* IrAl(110)/O-terminated α-quartz SiO2(0001) coincidence interface with Cu substituted on Ir sites, most stable solute position, Γ = 1/1.27 atoms/nm², 10:6 interface supercell, twisted by 0°, SiO2 lattice strained 1.4% and -0.6%: DFT-r2SCAN (remark: an idealized interface, with no sites tried inside the SiO2; the partner has distorted; the host has moments that may be an artifact) shortest Cu-Ir distance from the solute 2.61 Å, shortest Cu-Al distance from the solute 2.75 Å, shortest Cu-O distance from the solute 3.54 Å, Bader charge of the Cu solute 0.17 e, Voronoi volume of the Cu solute 17.7 Å³